When Tl2SnF6 (space group P-3m1) is calculated with DFT (r2SCAN), the per-axis rms displacement of Tl atoms from equilibrium at 0 K is 0.048 angstrom, the per-axis rms displacement of Sn atoms from equilibrium at 0 K is 0.039 angstrom and the per-axis rms displacement of F atoms from equilibrium at 0 K is 0.077 angstrom.

We ran DFT (r2SCAN) on AgFSeSr (space group P4/nmm, #129) and found that its lattice vibrational free energy at 50 K is 26 meV atom⁻¹, its lattice vibrational free energy at 100 K is 20 meV atom⁻¹, its lattice vibrational free energy at 200 K is -4 meV atom⁻¹, its lattice vibrational free energy at 298 K is -39 meV atom⁻¹, its lattice vibrational free energy at 600 K is -190 meV atom⁻¹ and its lattice vibrational free energy at 1000 K is -450 meV atom⁻¹.

We ran r2SCAN+U on O6ScSr2W (space group R-3, #148) and found that its W–O nearest-neighbor distance is 1.97 angstrom, its Sc–O nearest-neighbor distance is 2.09 angstrom and its Sr–O nearest-neighbor distance is 2.56 angstrom.

We ran DFT (r2SCAN) on BaDy2PdO5 (space group P4/mbm) and found that its per-axis rms displacement of Ba atoms from equilibrium at 0 K is 0.036 angstrom, its per-axis rms displacement of Dy atoms from equilibrium at 0 K is 0.030 angstrom, its per-axis rms displacement of Pd atoms from equilibrium at 0 K is 0.031 angstrom and its per-axis rms displacement of O atoms from equilibrium at 0 K is 0.059 angstrom.